Co substituting for Al at the coincidence interface of Al-terminated θ-CuAl2(001) with Ti(0001), one solute atom per 1.08 nm², with Ti strained 0.1% and -3.6% to fit a 3:15 surface-cell match at 15° rotation | RPBE (remark: the same calculation in r2SCAN missed its lab check; an idealized interface, with no sites tried inside the Ti; the partner has distorted; may depend strongly on the coverage; the interface was relaxed in a higher electronic state; the conductor would break within itself first; the fracture surfaces are metastable) | Rice-Wang change in work of separation per solute atom, solute on the Ti fracture surface (negative if embrittling) 0.69 eV
SiH3SiHSiH3 on the CH3O-modified NbSi2(10-12) slab (silicon termination, initial CH3O surface density 7.8 per nm²), 1.53 nm² of surface per periodic cell | rev-vdW-DF2 (remark: the surface itself rearranges; the layer rearranges into a higher form than its reference, and a lower one may exist) | shortest bond from adsorbate Si to surface Si 2.55 Å | d(Si_ads–Nb_surf), shortest 2.68 Å | d(H_ads–Nb_surf), shortest 1.90 Å | longest Si-H bond length in the adsorbate 1.70 Å | maximum Si-Si bond length within the adsorbate 2.48 Å
β-Si3N4(0001) surface terminated with 6.0 OH and 6.0 NH per nm², band of the N-H stretch of hydrogen-bonded NH bonded to two Si (2 modes per cell) at the reacting site before the step O-H* + HfCl4 → O-HfCl3* + HCl, cell covering 1.5 square nanometres | r2SCAN+rVV10 (remark: such values missed their lab check in r2SCAN+rVV10; rough for a hydrogen-bonded group) | anharmonic wavenumber estimated from a Morse potential 3239 1/cm
4H-silicon carbide in P63mc, carbon–scandium defect pair (C_i–Sc_Si), 4H polytype, charge -2, spin 1/2, on the quasi-cubic site of Si, about Cs symmetry, nucleus: C with 4 Si at 1.85 to 1.90 Å, 2.89 Å from the atom with the most spin, mean of 2 alike | HSE06 hybrid DFT | A(¹³C) principal value (smallest in magnitude) 8.72 MHz | ¹³C hyperfine principal value A2 (intermediate in magnitude) 8.86 MHz | largest-magnitude principal value of the ¹³C hyperfine tensor 12.3 MHz | part of the ¹³C hyperfine constant a_iso due to core-electron spin polarization -0.82 MHz
gaseous MoOCl(NEt2), name: chloro(diethylamido)oxomolybdenum | binary-encounter-Bethe (BEB) theory on G0W0 levels//ωB97X-D3(BJ) (remark: not checked against measurements; a ground state's spin is unsure) | Maxwellian electron-impact ionization rate coefficient at Te = 2 eV 7.1e-16 m³/s | Maxwellian electron-impact ionization rate coefficient at Te = 3 eV 5.3e-15 m³/s | Maxwellian electron-impact ionization rate coefficient at Te = 5 eV 3.3e-14 m³/s | Maxwellian electron-impact ionization rate coefficient at Te = 10 eV 1.7e-13 m³/s
Si(100)-(2×1) with the dangling bond of every dimer atom saturated by one Cl, C atom (in C4H12O4Ti; bonded to 3 H and O; one of 4 alike) of reacted Ti(OMe)4 (turned into C4H12ClO4Ti (with Cl from the slab, on Si)), adsorbed at an areal density of 0.85/nm² | PBEsol ΔSCF on r2SCAN+rVV10 geometries (remark: not checked against measurements; other products may be lower) | core-level C 1s binding-energy shift (relative to C bonded to 3 H and O in gaseous Ti(OMe)4) -0.14 eV
(10-10) face of α-quartz SiO2 carrying 7.6 vicinal silanol groups per nm², etch step (*O)3Si(OH) + H2O(g) + H2O(g) → (*O)2Si(OH)2 + *OH + H2O(g) (H2O breaking the Si-O back bond, with a second H2O as the proton's relay), computational cell spanning 1.31 nm² in the surface plane | HSE06-D3(BJ)//r2SCAN+rVV10 (remark: r2SCAN+rVV10 missed its lab check on barriers; a better way to the gas may need less; a lower path may exist) | maximum energy increase from any state to any later state along the reaction path, counting desorption 3.10 eV
cubic yttrium oxide in Ia-3, hafnium–fluorine defect pair (Hf_Y–F_O), charge -2, spin 1, on the Y site with 6 O at a mean 2.28 Å, about C1 symmetry, nucleus: F with 4 Y at 2.28 to 2.43 Å and 3 O at 2.56 to 2.61 Å, part of the defect, 4.16 Å from the atom with the most spin | HSE06 hybrid DFT (remark: in a test radical the isotropic part was over 25% off the all-electron value) | Fermi contact hyperfine constant for ¹⁹F 19.7 MHz | ¹⁹F dipolar hyperfine coupling T (A∥ = A_iso + 2T) 3.82 MHz
the reaction Rh(Me-amd)(CO)2* → Rh(CH3NC(CH3)NCH2)(CO)2* + H* on Rh(111) precovered with 11.4 Al per nm², 1.57 nm² cell, Me-amd: N,N'-dimethylacetamidinate | harmonic transition-state theory on r2SCAN+rVV10//rev-vdW-DF2 (remark: the same calculation in rev-vdW-DF2 missed its lab check on clean surfaces' barriers; the surface itself rearranges; the layer rearranges into a higher form than its reference, and a lower one may exist; an adsorbed state may be short-lived; it may split as it lands; the layer has a lower arrangement that the search missed; the search may have missed a lower arrangement of the layer; the slab's lower magnetic state isn't used; may be too fast, as any rise to the separated fragments isn't counted) | log10 kf(200 °C) in s⁻¹ 3.1 | log10 kf(300 °C) in s⁻¹ 4.8 | log10 kf(400 °C) in s⁻¹ 6.0
Zn/Mo co-substituted AlN in the layered hexagonal phase, kept flat, with cation-site fractions of 25% and 8.33%, respectively, fully relaxed Al32Zn12Mo4N48 supercell, one special quasi-random structure | HSE06 on r2SCAN+rVV10 geometries (remark: not checked against measurements; an electronic state is unsure; a structure has almost no gap, so the k-mesh may be too coarse; a structure wasn't relaxed in its final electronic state) | ΔE vs. wurtzite (B4) 208.5 meV per formula unit
Al(CH3CH(CH2)CH3)2I adsorbed on Al/Cu-terminated θ-CuAl2(101) | rev-vdW-DF2 (remark: some starts fell apart, so it may be short-lived) | shortest bond from adsorbate Al to surface Al 2.67 Å | d(Al_ads–Cu_surf), shortest 2.94 Å | d(I_ads–Al_surf), shortest 2.76 Å | d(I_ads–Cu_surf), shortest 2.95 Å | d(Al–C) in the adsorbate 1.99 Å | maximum C-C bond length within the adsorbate 1.54 Å
dissociative electron capture by isolated Nb(tBu)F4 molecules forming NbF4⁻ plus the tert-butyl radical | ωB97M-V//ωB97X-D3(BJ) (remark: not checked against measurements) | 0 K thermochemical threshold energy 0.30 eV
SiH3N(CH3)2* → N(CH3)2* + SiH3* on tetragonal WSi2(112) (Si-terminated) with 6.4 Br/nm² preadsorbed, 1.24 nm² of surface per periodic cell | r2SCAN+rVV10//rev-vdW-DF2 (remark: the same calculation in rev-vdW-DF2 missed its lab check on clean surfaces' barriers; the layer has a lower arrangement that the search missed; the surface itself rearranges; it binds differently on the clean surface) | ΔETS relative to the clean surface (gas-phase reference for both) 2.03 eV
pristine Cu(111), C atom (bonded to 3 H and N; one of 8 alike) of intact adsorbed Zr(NMe2)4, adsorbed at an areal density of 0.67/nm² | r2SCAN on r2SCAN+rVV10 geometries | atoms-in-molecules (AIM) charge on C in the ground state 0.34 e | final-state partial charge on C from Bader analysis, including the charge of the core hole -0.78 e | adsorbate Bader electron gain in the core-hole state (overstates charge transfer) 0.44 | highest minus lowest initial-state C 1s core-level shift (CLS) among like atoms 0.39 eV
bare Ir(111) surface, band of the symmetric Si-C stretch of CH3 bonded to Si (one mode per cell) at the reacting site before the step SiMe3* → SiMe2* + Me* (earlier: SiMe3(NMe2) dissociates at its bond to NMe2), cell covering 1.0 square nanometres | r2SCAN+rVV10 (remark: not checked against measurements) | IIR per cell (E ⊥ surface) 8.3 km/mol
Ti2AlC in P63/mmc, Pd migration by the vacancy mechanism, on Al's site, paired with a vacancy of Al | RPBE on r2SCAN geometries (remark: not checked against measurements; activation energies built on it missed their lab check) | migration barrier within the (001) plane 0.85 eV | peak energy of the highest impurity–vacancy exchange step, measured from the most strongly bound impurity–vacancy pair 0.19 eV
beryllium solute at the Σ3[1-10](112) symmetrical tilt grain boundary in body-centered cubic molybdenum, 1 solute atom per 0.73 nm² | r2SCAN meta-GGA (remark: not checked against measurements) | surface segregation energy from a substitutional site in bulk Mo, solute left at its as-cleaved site (negative if bound) -0.96 eV
wurtzite zinc oxide, vacancy–sodium defect pair (V_O–Na_Zn), charge 0, spin 1/2, about Cs symmetry, nucleus: O with 4 Zn at 1.94 to 2.00 Å, 1.94 Å from the atom with the most spin, mean of 2 alike | r2SCAN on HSE06 geometries (remark: this charge is never the stable one; in a test radical the isotropic part was over 25% off the all-electron value) | a_iso(¹⁷O) -17.0 MHz | ¹⁷O anisotropic hfi parameter (A∥ − a)/2 -3.65 MHz
hydroxylated α-Al2O3(0001), with 15.3 bridging OH per nm², band of the bend of OH bonded to two Al (2 modes per cell) at the reacting site after the step O-H* + O-SiMe2(NMe2)* → (O)2SiMe2* + HNMe2 (earlier: SiMe2(NMe2)2 binds at O-H and loses NMe2 as HNMe2), 1.4 nm² cell | r2SCAN+rVV10 (remark: such values missed their lab check in r2SCAN+rVV10; the product may have lower forms; less sure, as it couples to atoms that were held) | intensity-weighted band center in the harmonic approximation 804 1/cm | harmonic frequency with H replaced by D 673 1/cm
additional O atom in a-Ir45Ta55, avg. over cells, w/o tunneling | PBEsol + harmonic transition-state theory on rescaled r2SCAN geometries and vibrations (remark: not checked against measurements; the glass itself settled at a site, which makes this unsure; a most stable site has a host atom moved to another place, and a lower one may have been missed; a site's energy may be too low, if the glass itself settled; for H in metallic glasses such barriers are mostly above the measured ones; a learned potential made the glass; may be off by several orders of magnitude) | lg(D/(m²·s⁻¹)) at 25 °C -41.3 | lg(D/(m²·s⁻¹)) at 100 °C -34.3 | lg(D/(m²·s⁻¹)) at 400 °C -22.0
single MoS2 sheet, one impact of a neutral 50 eV Ar atom, 55° off-normal incidence, aimed along a line 1.18 Å from one top-layer S atom and 1.53 Å from another, substrate temperature 0 K, depths relative to the highest substrate atom, negative above it | r2SCAN molecular dynamics (remark: one trajectory, not a mean) | potential energy change ΔV at 26.5 fs along the trajectory 10.85 eV | potential energy change ΔV at 27.5 fs along the trajectory 11.15 eV | potential energy change ΔV at 41.7 fs along the trajectory 16.23 eV | potential energy change ΔV at 58.2 fs along the trajectory 10.66 eV | potential energy change ΔV at 80 fs along the trajectory 10.51 eV | potential energy change ΔV at 96 fs along the trajectory 12.54 eV
the reaction CH2C(C)CH2* → CH2C(C)CH* + H* on Al/Ru-terminated RuAl(110) | harmonic transition-state theory on rev-vdW-DF2 (remark: this method missed its lab check on barriers) | log10 kf(200 °C) in s⁻¹ 7.3 | log10 kf(300 °C) in s⁻¹ 8.3 | log10 kf(400 °C) in s⁻¹ 9.0 | log10 of the reverse rate coefficient in s⁻¹ per surface site at 300 °C, for unit coverages of the reacting species 7.1
amorphous In-Ga oxide (In:Ga = 1:5), In atom (neighbours O at 2.09, 2.12, 2.12, 2.20, 2.22 and 2.62 Å; nearest metal Ga at 2.93 Å; 3.94 Å from the defect) at an O vacancy with one H 3.3 Å away (charge 0; as H on metal; the missing O was bonded to 3 Ga; the metals nearest to the vacant site are Ga at 1.4 Å, Ga at 1.8 Å, Ga at 2.2 Å, Ga at 3.2 Å and Ga at 3.6 Å) | LAK on r2SCAN geometries (remark: not checked against measurements; a learned potential made the glass; the isotropic part lacks core polarization; this form is never the stable one in HSE06) | isotropic hyperfine interaction with the indium-115 nucleus 30.1 MHz | smallest-magnitude eigenvalue of the In-115 hyperfine matrix 29.9 MHz | principal hyperfine parameter Aii of ¹¹⁵In (second largest in magnitude) 30.0 MHz | largest-magnitude eigenvalue of the In-115 hyperfine matrix 30.6 MHz
a-In-Zn-O (cation ratio In:Zn = 1:1), O atom (bonded to 1 In and 3 Zn; 3.33 Å from the defect) at interstitial H (charge -1; as a hydroxyl; nearest metals Zn at 2.4 Å, Zn at 2.5 Å, Zn at 2.6 Å, Zn at 2.8 Å and In at 3.3 Å) | HSE06 on r2SCAN geometries (remark: such values missed their lab check; a learned potential made the glass; it may ionize in a larger cell; metals trap two of the electrons, and in HSE06 such forms are almost never as stable as charge +1) | ¹⁷O quadrupole coupling C_Q (eQV_zz/h) 3.16 MHz